According to DFT-PBEsol, a (11-20)-oriented surface of AuCuSn2 in P-3m1, no. 164 (4.2 Å film) has a mean distance to the nearest neighbour of 2.607 Å, a distance between the film's outermost nuclei of 2.339 Å and a shortest distance between two atoms of 2.600 Å.

At the DFT-PBEsol level, a (010)-oriented surface of IrPd3 in P21/m, no. 11 (7.7 Å film) shows a mean distance to the nearest neighbour of 2.616 Å, a distance between the film's outermost nuclei of 5.837 Å and a shortest distance between two atoms of 2.526 Å.

At the DFT-PBE level, the (100) surface of FeCoNi in I4mm (5.0 Å film) shows a mean distance to the nearest neighbour of 2.386 Å, a distance between the film's outermost nuclei of 3.604 Å and a shortest distance between two atoms of 2.303 Å.

At the DFT-PBE level, a (010)-oriented surface of YPb2TaO6 in Amm2, no. 38 (9.3 Å film) shows a mean distance to the nearest neighbour of 2.061 Å, a distance between the film's outermost nuclei of 8.581 Å and a shortest distance between two atoms of 1.787 Å.

According to DFT-PBE, a (101)-oriented surface of RuNi in P4/mmm, no. 123 (8.5 Å film) has a mean distance to the nearest neighbour of 2.495 Å, a distance between the film's outermost nuclei of 6.374 Å and a shortest distance between two atoms of 2.426 Å.

According to DFT-PBEsol, a (100)-oriented surface of InGaAlSb3 in Imm2, no. 44 (6.7 Å film) has a mean distance to the nearest neighbour of 2.692 Å, a distance between the film's outermost nuclei of 5.108 Å and a shortest distance between two atoms of 2.648 Å.

At the DFT-PBE level, a (001)-oriented surface of NbW2Si6 in C2/m, no. 12 (9.0 Å film) shows a mean distance to the nearest neighbour of 2.541 Å, a distance between the film's outermost nuclei of 8.149 Å and a shortest distance between two atoms of 2.455 Å.

At the DFT-PBEsol level, the (11-20) surface of K4ZnP2 in R-3m (8.4 Å film) shows a mean distance to the nearest neighbour of 2.742 Å, a distance between the film's outermost nuclei of 5.644 Å and a shortest distance between two atoms of 2.192 Å.

At the DFT-PBEsol level, a (110)-oriented surface of B1 SrTe (7.0 Å film) shows a mean distance to the nearest neighbour of 3.256 Å, a distance between the film's outermost nuclei of 4.744 Å and a shortest distance between two atoms of 3.205 Å.

At the DFT-PBE level, a (110)-oriented surface of Heusler VMn2Al (8.2 Å film) (remark: doubtful) shows a mean distance to the nearest neighbour of 2.469 Å, a distance between the film's outermost nuclei of 6.496 Å and a shortest distance between two atoms of 2.402 Å.

According to DFT-PBEsol, the (11-20) surface of In2Ga2AlAs5 in R3m (8.2 Å film) has a mean distance to the nearest neighbour of 2.476 Å, a distance between the film's outermost nuclei of 7.087 Å and a shortest distance between two atoms of 2.424 Å.

According to DFT (r2SCAN), the (100) surface of Hf2Al3 in Fdd2 (7.1 Å film) has a mean distance to the nearest neighbour of 2.710 Å, a distance between the film's outermost nuclei of 6.095 Å and a shortest distance between two atoms of 2.586 Å.

At the DFT-PBEsol level, a (010)-oriented surface of Sr3Fe2O5 in Immm, no. 71 (7.6 Å film) shows a mean distance to the nearest neighbour of 2.053 Å, a distance between the film's outermost nuclei of 6.106 Å and a shortest distance between two atoms of 1.833 Å.

According to DFT-PBE, a (010)-oriented surface of ordered Hf0.5Ti0.5Si2 in Amm2, no. 38 (7.2 Å film) has a mean distance to the nearest neighbour of 2.500 Å, a distance between the film's outermost nuclei of 6.042 Å and a shortest distance between two atoms of 2.372 Å.

At the DFT-PBE level, a (001) slab of Co2GaAs (about 9 Å thick (on the ordered crystal's own axes), with Fe for the outermost Co) shows a mean distance to the nearest neighbour of 2.364 Å, a height between the outermost atoms of 8.111 Å and a distance from a replaced site to the nearest atom of the rest of the film of 2.399 Å.

According to DFT-PBE, the (100) surface of CoNi2Si6 in Immm (3.8 Å film) has a mean distance to the nearest neighbour of 2.305 Å, a distance between the film's outermost nuclei of 2.088 Å and a shortest distance between two atoms of 2.298 Å.

At the DFT-PBEsol level, a (110)-oriented surface of α-CsCl (17.3 Å film) shows a mean distance to the nearest neighbour of 3.493 Å, a distance between the film's outermost nuclei of 14.32 Å and a shortest distance between two atoms of 3.474 Å.

At the rev-vdW-DF2 level, a sheet of 1T-CrTe2 in P-3m1 (4 layers) shows a mean distance to the nearest neighbour of 2.684 Å, a height between the outermost atoms of 21.54 Å and a mean spacing of the layers of 6.119 Å.

According to DFT-PBEsol, a (11-20)-oriented surface of GaAlO3 in R-3, no. 148 (7.3 Å film) has a mean distance to the nearest neighbour of 1.846 Å, a distance between the film's outermost nuclei of 6.814 Å and a shortest distance between two atoms of 1.759 Å.

According to DFT-PBE, a (11-20)-oriented surface of HfGa in P-6m2, no. 187 (6.2 Å film) has a mean distance to the nearest neighbour of 2.813 Å, a distance between the film's outermost nuclei of 4.431 Å and a shortest distance between two atoms of 2.781 Å.

At the DFT-PBE level, a (100)-oriented surface of PtNiSi2 in Pmn21, no. 31 (5.3 Å film) shows a mean distance to the nearest neighbour of 2.305 Å, a distance between the film's outermost nuclei of 3.393 Å and a shortest distance between two atoms of 2.248 Å.

According to DFT-PBEsol, the (111) surface of Ag3Zn in Pm-3m (4.6 Å film) has a mean distance to the nearest neighbour of 2.759 Å, a distance between the film's outermost nuclei of 2.347 Å and a shortest distance between two atoms of 2.759 Å.

At the DFT-PBEsol level, a (0001)-oriented surface of InAlTe3 in R-3, no. 148 (13.0 Å film) shows a mean distance to the nearest neighbour of 2.816 Å, a distance between the film's outermost nuclei of 9.981 Å and a shortest distance between two atoms of 2.759 Å.

According to DFT-PBE, a (001)-oriented surface of high-temperature clinoenstatite (MgSiO3) in C2/c, no. 15 (9.9 Å film) has a mean distance to the nearest neighbour of 1.695 Å, a distance between the film's outermost nuclei of 8.459 Å and a shortest distance between two atoms of 1.563 Å.